Calculated properties

Calculations on an O atom (bonded to 1 In and 3 Zn; 3.79 Å from the defect) at an O vacancy holding one H (charge +1; as H on metal; the missing O was bonded to 2 In and 1 Ga; nearest metals In at 2.0 Å, In at 2.4 Å, Ga at 2.4 Å, Ga at 3.2 Å and Zn at 3.5 Å) in amorphous mixed oxide of indium, gallium and zinc in the atomic proportions 3:1:2 with LAK on r²SCAN geometries (remark: such values missed their lab check; a learned potential made the glass) yield a ¹⁷O quadrupole coupling constant (C_Q) of 2.94 MHz.